Crystal	Theory	Remark	E(substitutional N) − E(most stable N state there) [eV]	Relative energy of interstitial N, referenced to the most stable N state there [eV]
N diffusion along the Σ13 (320)[001] symmetric tilt grain boundary in fcc Cu	r2SCAN	this method missed its lab check	0.46	0.00